First-principles data

compound  case  method  remark  log₁₀ of the rate coefficient in cm³ molecule⁻¹ s⁻¹ at 100 °C in the high-pressure limit  log₁₀ of the rate coefficient in cm³ molecule⁻¹ s⁻¹ at 200 °C in the high-pressure limit  log₁₀ of the rate coefficient in cm³ molecule⁻¹ s⁻¹ at 300 °C in the high-pressure limit  log₁₀ of the rate coefficient in cm³ molecule⁻¹ s⁻¹ at 400 °C in the high-pressure limit
gas-phase ligand exchange Co(Me-amd)2 + BH3 → CoH(Me-amd) + BH2N(C(CH3)(NCH3))(CH3)  Me-amd: N,N'-dimethylacetamidinate  transition-state theory with Eckart tunneling on PBE0-D3(BJ)//ωB97X-D3(BJ)  not checked against measurements; in ωB97M-V at 300 °C it's limited by collisions, so only an upper bound; a far lower saddle may exist; overstated, as the saddle lies below the reactants; the pair may be trapped as a complex; a second search found a slower path, over a saddle  -9.2  -9.2  -9.1  -9.1
the gas-phase ligand exchange WOF4 + SiH2I2 → WOF3I + SiH2FI  -  transition-state theory with Eckart tunneling on ωB97M-V//ωB97X-D3(BJ)  not checked against measurements  -22.4  -20.8  -19.8  -19.0
gas-phase reaction NbH₂F₃ + H₂ → NbH₃F₂ + HF  -  transition-state theory with Eckart tunneling on r2SCAN-D4//ωB97X-D3(BJ)  the same calculation in ωB97M-V missed its lab check on rates  -29.0  -25.3  -23.0  -21.3
vapor-phase ligand metathesis of Ga(CH₃)₃ with GeH₄ giving GaH(CH₃)₂ and GeH₃CH₃  -  transition-state theory with Eckart tunneling on r2SCAN-D4//ωB97X-D3(BJ)  not checked against measurements  -31.2  -27.5  -25.0  -23.2
the gas-phase protolysis SiCl2I2 + HI → SiClI3 + HCl  -  transition-state theory with Eckart tunneling on PW6B95-D3(BJ)//ωB97X-D3(BJ)  the same calculation in ωB97M-V missed its lab check on rates  -36.6  -31.8  -28.6  -26.3
gas-phase ligand exchange Ti(N(CH3)2)3Cp + AlCl3 → Ti(N(CH3)2)3Cl + AlCpCl2  -  transition-state theory with Eckart tunneling on r2SCAN-D4//ωB97X-D3(BJ)  not checked against measurements; a lower saddle may exist; a far lower saddle may exist; the pair may be trapped as a complex; another path may be far faster  -14.7  -14.9  -15.1  -15.2
gas-phase protolysis Al(CH₃CH(CH₃)O)(CH₃)₂ + CH₃SH → Al(CH₃S)(CH₃)₂ + CH₃CH(CH₃)OH  -  transition-state theory with Eckart tunneling on PBE0-D3(BJ)//ωB97X-D3(BJ)  the same calculation in ωB97M-V missed its lab check on rates; overstated, as the saddle lies below the reactants  -12.9  -12.3  -12.5  -12.9
gas-phase ligand exchange TiCpCl3 + AlH3 → TiHCl3 + AlH2Cp  -  transition-state theory with Eckart tunneling on PW6B95-D3(BJ)//ωB97X-D3(BJ)  not checked against measurements; in ωB97M-V at 300 °C it's limited by the products' separation, so only an upper bound; one step's saddle wasn't found in DFT  -23.5  -20.2  -18.1  -16.6
the gas-phase ligand exchange SiF4 + AlI3 → SiF3I + AlFI2  -  transition-state theory with Eckart tunneling on PBE0-D3(BJ)//ωB97X-D3(BJ)  not checked against measurements  -20.4  -19.1  -18.3  -17.7